Computed values

Co5Ir4 (I4/mmm) by DFT (r2SCAN) => calculated density 15.74 g/cm^3, energy above the convex hull of competing phases 75 meV atom⁻¹, atomisation energy per atom 5.72 eV per atom, DOS at E_F 1.08 per eV per atom
Pt4Ag5 (I4/mmm) by DFT (r2SCAN) => calculated density 14.97 g/cm^3, energy above the convex hull of competing phases 75 meV atom⁻¹, atomisation energy per atom 4.12 eV per atom, DOS at E_F 0.48 per eV per atom
pyrite-type ZnSe2 (Pa-3) by DFT (r2SCAN) => calculated density 5.91 g/cm^3, energy above the convex hull of competing phases 135 meV atom⁻¹, atomisation energy per atom 2.61 eV per atom
Mg18Hg17GeS36 (C2) by r²SCANh => calculated density 4.84 g/cm^3, energy above the convex hull of competing phases 54 meV atom⁻¹
orthorhombic BiVO4 by r²SCAN+rVV10 => calculated density 6.85 g/cm^3, energy above the convex hull of competing phases 14 meV atom⁻¹, atomisation energy per atom 5.31 eV per atom [experiment: density = 6.57 g/cm³ (pucherite)]
Zr5N (C2/c), no spin by DFT (r2SCAN) => calculated density 6.46 g/cm^3, atomisation energy per atom 6.20 eV per atom, DOS at E_F 0.652 per eV per atom
YCu2Si2 (I4/mmm) by DFT (r2SCAN) => calculated density 5.80 g/cm^3, energy above the convex hull of competing phases -100 meV atom⁻¹, atomisation energy per atom 4.88 eV per atom, DOS at E_F 0.23 per eV per atom
GdZnSi (P-6m2) by r²SCAN+rVV10 => calculated density 7.00 g/cm^3, energy above the convex hull of competing phases 6 meV atom⁻¹, atomisation energy per atom 4.30 eV per atom, DOS at E_F 0.40 per eV per atom
V2MnSi6 (C222) by DFT (r2SCAN) => calculated density 4.96 g/cm^3, energy above the convex hull of competing phases 22 meV atom⁻¹, atomisation energy per atom 4.86 eV per atom, DOS at E_F 0.24 per eV per atom
Cs2Sn2O3 (I2_13) by DFT (r2SCAN) => calculated density 4.99 g/cm^3, energy above the convex hull of competing phases 10 meV atom⁻¹, atomisation energy per atom 3.91 eV per atom [experiment: Cs2Sn2O3 (orthorhombic, Pnma): density = 4.84 g/cm³]
Ba3SbAs (P2_1/c) by r²SCAN+rVV10 => calculated density 4.96 g/cm^3, energy above the convex hull of competing phases 28 meV atom⁻¹, atomisation energy per atom 3.80 eV per atom
Ag26CrF27 (Fm-3m) by DFT (r2SCAN) => calculated density 6.99 g/cm^3, energy above the convex hull of competing phases 47 meV atom⁻¹, atomisation energy per atom 3.10 eV per atom, DOS at E_F 0.06 per eV per atom
Zn2Ti3O8 (P6_3mc) by DFT (r2SCAN) => calculated density 4.72 g/cm^3, energy above the convex hull of competing phases 42 meV atom⁻¹, atomisation energy per atom 5.84 eV per atom [experiment: ZnTi1.5O4 (alloy, spinel, Fd-3m): density = 4.52 g/cm³ (X-ray density)]
Li8Ta7WO24 (P1) by DFT (r2SCAN) => calculated density 7.68 g/cm^3, energy above the convex hull of competing phases 124 meV atom⁻¹, atomisation energy per atom 6.36 eV per atom
Bi4Se3S3 (Pmc21) by r²SCAN+D4 => calculated density 7.24 g/cm^3, energy above the convex hull of competing phases 12 meV atom⁻¹
Lu3Ag4Sn4 (Immm) by DFT (r2SCAN) => calculated density 9.61 g/cm^3, energy above the convex hull of competing phases 46 meV atom⁻¹, atomisation energy per atom 3.81 eV per atom, DOS at E_F 0.23 per eV per atom
UNiAs2 (P4/nmm) by DFT (r2SCAN) => calculated density 10.14 g/cm^3, energy above the convex hull of competing phases 20 meV atom⁻¹, atomisation energy per atom 4.73 eV per atom, DOS at E_F 0.58 per eV per atom
L21 YAg2In by DFT (r2SCAN) => calculated density 8.29 g/cm^3, energy above the convex hull of competing phases -25 meV atom⁻¹, atomisation energy per atom 3.47 eV per atom, DOS at E_F 0.34 per eV per atom
Ce2Ni4Ga3 (Cmce) by DFT (r2SCAN) => calculated density 8.47 g/cm^3, energy above the convex hull of competing phases 50 meV atom⁻¹, atomisation energy per atom 4.40 eV per atom, DOS at E_F 0.88 per eV per atom
BaPaO3 (Pm-3m) by DFT (r2SCAN) => calculated density 7.64 g/cm^3, energy above the convex hull of competing phases 57 meV atom⁻¹, atomisation energy per atom 6.84 eV per atom
Sc2ZnN (P6_3/mmc) by DFT (r2SCAN) => calculated density 4.46 g/cm^3, energy above the convex hull of competing phases 165 meV atom⁻¹, atomisation energy per atom 4.71 eV per atom, DOS at E_F 0.60 per eV per atom
cubic Co3O4 by DFT (r2SCAN) => calculated density 6.13 g/cm^3, energy above the convex hull of competing phases -99 meV atom⁻¹, atomisation energy per atom 4.98 eV per atom [experiment: density = 6.07 g/cm³ (cubic, 298 K), cohesive energy = 3162 kJ/mol (298 K)]
SrSi2B2O8 (P-1) by r²SCAN+rVV10 => calculated density 4.14 g/cm^3, energy above the convex hull of competing phases 135 meV atom⁻¹, atomisation energy per atom 6.49 eV per atom
L10 AgSbTe2 by r²SCAN+rVV10 => calculated density 7.26 g/cm^3, energy above the convex hull of competing phases 67 meV atom⁻¹, atomisation energy per atom 2.79 eV per atom, DOS at E_F 0.35 per eV per atom [experiment: AgSbTe2 (Fm-3m): density = 7.12 g/cm³ (X-ray density)]